rev-vdW-DF2 predicts that the reaction Rh(C2H4)2(acac)* → Rh(C2H4)2* + acac* on Rh(211) precovered with 1.7 acac per nm² (1.78 nm² cell, acac: acetylacetonate) (remark: a lower path may have been missed; DFT didn't follow the whole path) has a Rh-O distance in the transition state (breaking bond) of 2.81 Å, a magnitude of the transition state's imaginary frequency (rigid slab) of 59 cm-1, a net Bader charge on the adsorbate in the transition state of -0.49 e and a zero-point correction to the forward barrier of -0.18 eV.